SrPt3Si2 (P6/mmm) was studied in GGA-PBEsol, where its formation enthalpy equals -0.88 eV/atom.
Within HSE, tetragonal TaCu2 (I4/mmm) (remark: without LO-TO splitting) is found to have an ω_max(Γ) of 219 1/cm.
Rb3K3TeS2Se3 (R3) was studied in GGA-PBEsol, where its formation enthalpy equals -0.90 eV/atom.
Within r2SCAN+rVV10, trigonal In5GaSe3S3 (P3m1) is found to have a calculated bandgap of 0.96 eV.